With HSE06 ΔSCF on r2SCAN+rVV10 geometries, we obtain for a surface Al atom (bonded to 3 O, and to O of the adsorbate; 0.6 Å below the adsorbate-free surface's top heavy atom) beside reacted H2O (split into OH (on Al) and H (on O)) on clean amorphous Al₂O₃ surface (adsorbate coverage of 0.90 per nm²) (remark: one small patch, and a learned potential made the glass; its calibration, in a metal, may not carry over; other products may be lower) a core-level Al 2p3/2 binding energy (from the vacuum level of the adsorbate-free surface, calibrated to one measured line) of 80.13 eV.